Simulation summary

[r2SCAN+rVV10//rev-vdW-DF2] Rh(acac)3 adsorbed on Rh(111) precovered with 2.5 CH3 per nm², 1.57 nm² cell, acac: acetylacetonate (remark: the same calculation in rev-vdW-DF2 missed its lab check on clean surfaces; the search may have missed a lower arrangement of the layer; the slab's lower magnetic state isn't used): adsorption energy E_ads (negative = bound) = -2.86 eV, ΔE_ads relative to the clean surface (positive = weaker adsorption) = 0.42 eV
[ωB97M-V//r2SCAN+rVV10] W(NtBu)2(NMe2)2 adsorbed on bare Ge(100), with buckled dimers (p(2×2)), undissociated, 0.39 molecules/nm² (remark: the same calculation in r2SCAN+rVV10 missed its lab check): adsorption energy (negative if bound) = -2.54 eV
[r2SCAN+rVV10] thiophene adsorbed on α-cristobalite SiO2(101) with 4.9 single silanols per nm², coverage 0.61 per nm², intact (remark: this method missed its lab check): adsorption energy (negative if bound) = -0.55 eV
[RPBE-D3//r2SCAN+rVV10] NH3(ads) on surface-fluorinated monoclinic-phase HfO2(-111) with 18.3 F per 100 Å², undissociated, 0.76 molecules/nm² (remark: not checked against measurements; the surface is metastable, as it has a lower form; a bond of the surface opens): adsorption energy (negative if bound) = -1.08 eV